Computed values

[DFT (r2SCAN)] monoclinic PtNi₂ [C2/m, No. 12]: site moments (Pt) = 0.31 μB
[DFT (r2SCAN)] orthorhombic InRuY₃ [Fmmm, No. 69]: unscreened plasma energy of free electrons = 2.54 eV, least unscreened plasma energy over polarisations = 2.41 eV, lowest plasmon = 12.33 eV, plasmonic quality −ε1/ε2 at 633 nm = 0.05, sunlight absorbed by an opaque piece = 43 %, daylight through a 10 nm film = 26 %